Computed values

Crystal & System & Functional & Remark & Result \\
\hline
pair of neutral Co and Br atoms in vacuum & lowest electronic state found, relative to the separated-atom limit & scalar-relativistic Hartree-Fock & not checked against measurements & interaction energy (1.2 Å apart) 44.85 eV; interaction energy (1.3 Å apart) 29.11 eV; interaction energy (1.4 Å apart) 18.85 eV; interaction energy (1.5 Å apart) 12.05 eV; interaction energy (1.6 Å apart) 7.313 eV; interaction energy (1.8 Å apart) 1.504 eV \\
pair of neutral Cr and Pt atoms in vacuum & lowest electronic state found, relative to the separated-atom limit & scalar-relativistic Hartree-Fock & not checked against measurements; lacks spin-orbit coupling, which matters here & interaction energy (1.6 Å apart) 11.02 eV; interaction energy (1.8 Å apart) 4.669 eV; interaction energy (2 Å apart) 1.738 eV \\
pair of neutral Fe and Bi atoms in vacuum & lowest electronic state found, relative to the separated-atom limit & scalar-relativistic LDA & not checked against measurements; lacks spin-orbit coupling, which matters here & interaction energy (1 Å apart) 191.3 eV; interaction energy (1.1 Å apart) 123.1 eV; interaction energy (1.2 Å apart) 78.67 eV; interaction energy (1.3 Å apart) 50.07 eV; interaction energy (1.4 Å apart) 31.76 eV; interaction energy (1.5 Å apart) 19.82 eV \\
pair of neutral S and Te atoms in vacuum & lowest electronic state found, relative to the separated-atom limit & scalar-relativistic CCSD(T) & not checked against measurements; the basis may hold a barely bound electron too tightly & interaction energy (0.4 Å apart) 2805.3 eV \\
pair of neutral Cd and Te atoms in vacuum & lowest electronic state found, relative to the separated-atom limit & scalar-relativistic CCSD(T) & not checked against measurements & interaction energy (2.6 Å apart) -0.531 eV \\
pair of neutral Co and Hf atoms in vacuum & lowest electronic state found, relative to the separated-atom limit & scalar-relativistic LDA & not checked against measurements & interaction energy (0.3 Å apart) 10588.3 eV; interaction energy (0.35 Å apart) 7000.2 eV; interaction energy (0.4 Å apart) 4713.5 eV; interaction energy (0.45 Å apart) 3265.1 eV; interaction energy (0.5 Å apart) 2326.5 eV; interaction energy (0.6 Å apart) 1242.7 eV \\
pair of neutral F and Ca atoms in vacuum & lowest electronic state found, relative to the separated-atom limit & scalar-relativistic CCSD(T) & not checked against measurements & interaction energy (0.9 Å apart) 50.57 eV; interaction energy (1 Å apart) 31.42 eV; interaction energy (1.1 Å apart) 19.43 eV; interaction energy (1.2 Å apart) 11.16 eV; interaction energy (1.3 Å apart) 5.234 eV; interaction energy (1.4 Å apart) 1.077 eV \\
pair of neutral Sr and Re atoms in vacuum & lowest electronic state found, relative to the separated-atom limit & scalar-relativistic ωB97M-V & not checked against measurements & interaction energy (0.8 Å apart) 598.5 eV; interaction energy (0.9 Å apart) 368.0 eV; interaction energy (1 Å apart) 229.5 eV \\
an isolated pair of neutral V and Fe atoms & lowest electronic state found, relative to the separate atoms & scalar-relativistic CCSD(T) & not checked against measurements & interaction energy (0.6 Å apart) 531.0 eV; interaction energy (0.7 Å apart) 278.9 eV; interaction energy (0.8 Å apart) 154.2 eV; interaction energy (0.9 Å apart) 87.72 eV; interaction energy (1 Å apart) 49.52 eV; interaction energy (1.1 Å apart) 26.74 eV \\
an isolated pair of neutral Mo and Os atoms & lowest electronic state found, relative to the separate atoms & scalar-relativistic MP2 & not checked against measurements; lacks spin-orbit coupling, which matters here; far from CCSD(T), as second order isn't enough & interaction energy (1.4 Å apart) 21.77 eV; interaction energy (1.5 Å apart) 8.634 eV \\
an isolated pair of neutral Na and Se atoms & lowest electronic state found, relative to the separate atoms & scalar-relativistic CCSD(T) & not checked against measurements & interaction energy (0.2 Å apart) 7181.2 eV; interaction energy (0.25 Å apart) 4546.1 eV; interaction energy (0.3 Å apart) 2980.5 eV; interaction energy (0.35 Å apart) 2022.8 eV; interaction energy (0.4 Å apart) 1417.2 eV; interaction energy (0.45 Å apart) 1024.8 eV \\
pair of neutral Tc and Sb atoms in vacuum & lowest electronic state found, relative to the separated-atom limit & scalar-relativistic MP2 & not checked against measurements; less sure, as one determinant describes the pair poorly & interaction energy (1.4 Å apart) 46.81 eV; interaction energy (1.5 Å apart) 30.15 eV \\
pair of neutral Zr and Ta atoms in vacuum & lowest electronic state found, relative to the separated-atom limit & scalar-relativistic CCSD(T) & not checked against measurements; lacks spin-orbit coupling, which matters here & interaction energy (1.8 Å apart) 0.271 eV \\
an isolated pair of neutral Ba and W atoms & lowest electronic state found, relative to the separate atoms & scalar-relativistic r2SCAN & not checked against measurements; lacks spin-orbit coupling, which matters here & interaction energy (1.2 Å apart) 132.9 eV; interaction energy (1.3 Å apart) 86.72 eV; interaction energy (1.4 Å apart) 56.76 eV; interaction energy (1.5 Å apart) 36.71 eV; interaction energy (1.6 Å apart) 23.11 eV; interaction energy (1.8 Å apart) 8.337 eV \\
pair of neutral Na and Cr atoms in vacuum & lowest electronic state found, relative to the separated-atom limit & scalar-relativistic ωB97M-V & not checked against measurements & interaction energy (0.45 Å apart) 770.3 eV; interaction energy (0.5 Å apart) 556.8 eV; interaction energy (0.6 Å apart) 313.6 eV; interaction energy (0.7 Å apart) 194.2 eV; interaction energy (0.8 Å apart) 128.7 eV; interaction energy (0.9 Å apart) 86.59 eV \\
pair of neutral Li and Xe atoms in vacuum & lowest electronic state found, relative to the separated-atom limit & scalar-relativistic r2SCAN & not checked against measurements & interaction energy (1.4 Å apart) 12.86 eV; interaction energy (1.5 Å apart) 9.233 eV; interaction energy (1.6 Å apart) 6.594 eV; interaction energy (1.8 Å apart) 3.329 eV; interaction energy (2 Å apart) 1.680 eV; interaction energy (2.2 Å apart) 0.864 eV \\
an isolated pair of neutral Hg atoms & lowest electronic state found, relative to the separate atoms & scalar-relativistic ωB97M-V & not checked against measurements & interaction energy (2.8 Å apart) 0.194 eV; interaction energy (3 Å apart) 0.048 eV \\
pair of neutral Be and W atoms in vacuum & lowest electronic state found, relative to the separated-atom limit & scalar-relativistic ωB97M-V & not checked against measurements; lacks spin-orbit coupling, which matters here & interaction energy (2.2 Å apart) -1.044 eV \\
pair of neutral Ge and Sn atoms in vacuum & lowest electronic state found, relative to the separated-atom limit & scalar-relativistic ωB97M-V & not checked against measurements & interaction energy (2.2 Å apart) -1.662 eV \\
an isolated pair of neutral C and Sb atoms & lowest electronic state found, relative to the separate atoms & scalar-relativistic PBE0 & not checked against measurements; the basis may hold a barely bound electron too tightly & interaction energy (0.15 Å apart) 10048.4 eV \\
an isolated pair of neutral Co and Os atoms & lowest electronic state found, relative to the separate atoms & scalar-relativistic MP2 & not checked against measurements & interaction energy (0.35 Å apart) 7347.7 eV; interaction energy (0.9 Å apart) 231.9 eV \\
pair of neutral O and K atoms in vacuum & lowest electronic state found, relative to the separated-atom limit & scalar-relativistic r2SCAN & not checked against measurements & interaction energy (0.35 Å apart) 997.1 eV; interaction energy (0.4 Å apart) 725.5 eV; interaction energy (0.45 Å apart) 546.3 eV; interaction energy (0.5 Å apart) 417.4 eV; interaction energy (0.6 Å apart) 237.1 eV; interaction energy (0.7 Å apart) 132.0 eV \\
pair of neutral Ne and Au atoms in vacuum & lowest electronic state found, relative to the separated-atom limit & scalar-relativistic Hartree-Fock & not checked against measurements & interaction energy (0.25 Å apart) 7585.8 eV; interaction energy (0.3 Å apart) 4856.8 eV; interaction energy (0.35 Å apart) 3261.8 eV; interaction energy (0.4 Å apart) 2281.0 eV; interaction energy (0.45 Å apart) 1637.2 eV; interaction energy (0.5 Å apart) 1193.5 eV \\
an isolated pair of neutral B and Xe atoms & lowest electronic state found, relative to the separate atoms & scalar-relativistic PBE0 & not checked against measurements & interaction energy (0.15 Å apart) 8897.8 eV; interaction energy (0.2 Å apart) 5201.0 eV; interaction energy (0.25 Å apart) 3247.6 eV; interaction energy (0.3 Å apart) 2144.8 eV; interaction energy (0.35 Å apart) 1494.9 eV; interaction energy (0.4 Å apart) 1087.3 eV \\